Simulation summary

- orthorhombic Mo3NbS4Se4 [Pmm2, No. 25], iodine substituting for sulfur (next to 3 Mo), 1 in every 16 substituted: optB88-vdW D(E) averaged from about 0.4 eV below to about 0.4 eV above EF 0.282 states/eV per atom